Simulation summary

We ran r2SCAN on ZnHgBe2TeSe3 (space group No. 8) and found that its atomic volume is 22.9 Å³/atom.
When RhNb (space group No. 65) is calculated with r2SCAN, the formation energy is -0.43 eV per atom.
We ran PET-OMat-S (machine-learned potential) on KCuH3 (space group P63/mmc) and found that its formation energy is -0.03 eV per atom.
We ran HSE06 on Al2ZnO4 spinel (space group No. 227) (+1% uniaxial strain along [110], other dimensions held) and found that its calculated lowest direct bandgap is 5.825 eV, its strain energy is 0.944 meV/atom and its longitudinal stress in uniaxial tension (+) or compression (−) is 3.749 GPa.
When Mg2In2Se3Te2 (space group P-3m1) is calculated with BEEF-vdW, the effective mass of electrons is 0.13 mₑ.
We ran AK13 on C7H6N4Te3 (space group No. 2) and found that its calculated lowest direct bandgap is 1.525 eV.
When Ga4Mn (space group No. 229) is calculated with TM (remark: doubtful: it includes the strain energy of another functional's geometry), the formation energy is -0.18 eV per atom.
When HgPb3Se4 (space group No. 123) is calculated with LDA (VWN), the electronic DOS in a window of about ±0.2 eV centered on the Fermi energy is 0.182 states/eV per atom.